First-principles data

PET-MAD-S 1.6 (machine-learned potential) gives orthorhombic HgBe$_{4}$SSe$_{4}$ (No. 44) a lowest zone-center optical phonon frequency (negative if imaginary) of 26.87 1/cm. Tersoff (force field) gives GeSi2 (P3m1) (-1.6% biaxial strain in the (11-20) plane) a lowest zone-center optical phonon frequency (negative if imaginary) of 103.7 1/cm. GGA-PBEsol gives delta′-NbN (No. 194) a lowest zone-center optical phonon frequency (negative if imaginary) of 176.6 1/cm. GFN1-xTB (tight binding) predicts that orthorhombic In$_{3}$BP$_{2}$As$_{2}$ (No. 25) has a lowest zone-center optical phonon frequency (negative if imaginary) of -250.2 1/cm.